Calculated properties

Compound & Space group & Case & Method & Remark & γ_surf [J m⁻²] \\
\hline
Al3In2PAs4(010) surface & Cm & 8.2 Å film & TM & doubtful: it includes the strain energy of another functional's geometry & 0.73 \\
PdYBC(100) surface & P4/nmm & 9.3 Å film & PET-MAD-S 1.6 (machine-learned potential) & - & 1.85 \\